r²SCAN gives orthorhombic Ta13W3 (space group Amm2) a nearest neighbours (Ta–W) of 2.79 Å and a nearest neighbours (W–W) of 2.80 Å. r²SCAN predicts that rhombohedral La3Ir2 (space group R-3c) has a nearest neighbours (La–Ir) of 2.91 Å. r²SCAN gives Sc2Pd9Bi (space group P4/mmm) a nearest neighbours (Sc–Pd) of 2.78 Å, a nearest neighbours (Pd–Pd) of 2.79 Å and a nearest neighbours (Pd–Bi) of 2.84 Å. r²SCAN predicts that tetragonal LaYPd5Ga2 (space group P4/mmm) has a nearest neighbours (Pd–Ga) of 2.47 Å, a nearest neighbours (La–Pd) of 3.00 Å, a nearest neighbours (Pd–Pd) of 3.00 Å and a nearest neighbours (Y–Ga) of 3.25 Å. r2SCAN+rVV10 gives rhombohedral Cs6OBr4 (space group R-3c) a nearest neighbours (Cs–O) of 2.86 Å and a nearest neighbours (Cs–Br) of 3.55 Å. r²SCAN gives tetragonal Ag5Al4 (space group I4/mmm) a nearest neighbours (Ag–Al) of 2.79 Å. r²SCAN predicts that NiRhCu3 (space group Cc) has a nearest neighbours (Cu–Cu) of 2.49 Å and a nearest neighbours (Ni–Rh) of 2.51 Å. r²SCAN predicts that rhombohedral Ti6BiN (space group R-3m) has a nearest neighbours (Ti–N) of 2.05 Å and a nearest neighbours (Ti–Bi) of 2.88 Å. r²SCAN predicts that hexagonal Ca2Pd6P3 (space group P-62m) has a nearest neighbours (Pd–P) of 2.37 Å and a nearest neighbours (Ca–Pd) of 2.90 Å. r²SCAN predicts that MoRh6Pt2 (space group C2/m) has a nearest neighbours (Rh–Rh) of 2.64 Å, a nearest neighbours (Mo–Rh) of 2.69 Å and a nearest neighbours (Rh–Pt) of 2.69 Å. r²SCAN predicts that tetragonal Ti3MoCo2 (space group P4/mmm) has a nearest neighbours (Ti–Co) of 2.59 Å and a nearest neighbours (Ti–Mo) of 2.67 Å. r²SCAN predicts that hexagonal SrZnGa (space group P-6m2) has a nearest neighbours (Zn–Ga) of 2.61 Å and a nearest neighbours (Sr–Zn) of 3.36 Å. r2SCAN+rVV10 gives orthorhombic CsHI (space group Immm) a nearest neighbours (H–H) of 0.75 Å, a nearest neighbours (H–I) of 3.45 Å and a nearest neighbours (Cs–H) of 3.61 Å. r²SCAN gives SrMn2B6 (space group Immm) a nearest neighbours (B–B) of 1.78 Å, a nearest neighbours (Mn–B) of 2.17 Å and a nearest neighbours (Sr–B) of 2.91 Å. r²SCAN predicts that monoclinic Tl2Pt5S6 (space group P2_1/c) has a nearest neighbours (Pt–S) of 2.30 Å and a nearest neighbours (Tl–S) of 3.09 Å. r²SCAN gives triclinic Au5GaSn4 (space group P1) a nearest neighbours (Au–Ga) of 2.61 Å and a nearest neighbours (Au–Sn) of 2.77 Å.